Crystal	Case	Theory	Remark	Mass-weighted lattice relaxation ΔQ between the +2 and +1 charge states [amu^½ Å]	Maximum atomic displacement between charge states +2 and +1 [angstrom]
baddeleyite-type HfO2	substitutional Te impurity at the O site, at the O site with 3 Hf neighbors (average distance 2.08 Å), spin moment 0 μB in the +2 charge state and 1 μB in the +1 charge state	HISS	it has rearranged away from the named sites; one charge is never the lowest (negative U)	5.88	0.36